rev-vdW-DF2 predicts that CO on Si-terminated tetragonal WSi2(112) with 14.5 preadsorbed Si atoms/nm² (in-plane cell area 1.24 nm²) (remark: the surface itself rearranges; the search may have missed a lower arrangement of the layer) has a nearest-neighbour C_ads–Si_surf distance of 1.87 Å, a nearest-neighbour O_ads–Si_surf distance of 1.71 Å and a d(C–O) in the adsorbate of 1.49 Å. rev-vdW-DF2 gives CH3 on CoSi(100) (Co/Si termination) precovered by 1,4-diisopropyl-1,4-diazabutadiene at 0.6 per nm² (1.56 nm² cell, iPr-dad: 1,4-diisopropyl-1,4-diazabutadiene) a nearest-neighbour C_ads–Si_surf distance of 1.93 Å, a nearest-neighbour C_ads–Co_surf distance of 2.36 Å, a nearest-neighbour H_ads–Co_surf distance of 1.83 Å and a longest intra-adsorbate C-H bond length of 1.16 Å. rev-vdW-DF2 gives cyclo[C(CCH2)CHCHCHCH] adsorbed on Ru/Si-terminated CsCl-type RuSi(110) precovered with 14.4 Si per nm² (in-plane cell area 0.97 nm²) a nearest-neighbour C_ads–Si_surf distance of 1.90 Å and a maximum C–C bond distance in the adsorbate of 1.55 Å.